## Be1 O7 Pb2 Si2 in P-42_1m
r²SCAN results
ion-clamped dielectric constant (r²SCAN): 3.83

## C8 Ge1 Si7 in F-43m
r²SCAN results
heat of formation: -0.21 eV/atom

## TaMn6RuAs2 in P4mm
r²SCAN results
D_calc: 8.61 g/cm³
energy above the convex hull of competing phases: 78 meV/atom
energy of cohesion: 4.16 eV/atom
N(EF): 0.57 per eV per atom

## Ru3B in P63/mcm, no spin
r²SCAN results
computed band-gap energy: 0.00 eV

## B1 chromium mononitride
r2SCAN+rVV10 results
heat of formation: -0.93 eV/atom
observed: formation enthalpy = -125 kJ/mol, or -0.648 eV/atom (face centred cubic)

## Sb2AsSe in Cm
r2SCAN+D4 results
magnetic moment: 0.00 Bohr magnetons per atom

## Ba3 Mo3 O20 Re2 Tl2 in I4_1/a
r²SCAN results
cell volume per atom: 17.3 Å³/atom

## SrCu2TiS4 in P2221
HSE results
computed minimum direct band gap: 2.44 eV
computed Eg^SOC: 2.14 eV

## Al4 Ca1 Li2 Te8 in P-4
HSE results
computed minimum direct band gap: 2.90 eV

## Si2BC2P in Cmc21, (100) surface
r²SCAN results
surface energy: 2.38 J m-2

## LiCd4Zn6InS12 in P2/m, (001) surface
HSE06, as a correction to r2SCAN+rVV10 results
IP (HSE06, most stable facet): 7.24 eV
depth of the HSE06 conduction band minimum below the vacuum level: 4.82 eV

## Mg2 Zr1 in P-3m1
r²SCAN results
heat of formation: 0.02 eV/atom